MgCaF4 in No. 36 (16 GPa) was studied in PET-OMat-S+D3(BJ) (machine-learned potential), where its V/N equals 10.7 Å3/atom.
Within SCAN, tetragonal Mo5Si3 in No. 140 (remark: doubtful: it includes the strain energy of another functional's geometry) is found to have a formation enthalpy of -0.21 eV/atom. In the lab, it shows a formation enthalpy of -285 kJ/mol, or -0.369 eV/atom (298 K).
PbZnCu2O4 in No. 164 was studied in GGA-PBEsol (remark: doubtful), where its magnetization M equals 0.09 μB per atom.
RuFeTe2Se2 in P2/m was studied in PET-OMat-S (machine-learned potential), where its G_VRH equals 61.81 GPa, its Hill Young's modulus EH equals 156.9 GPa, its νH equals 0.269, its aggregate compressional wave velocity VP equals 4.988 km s⁻¹, its polycrystalline shear wave velocity equals 2.804 km s⁻¹ and its ΘD (elastic) equals 341.8 K.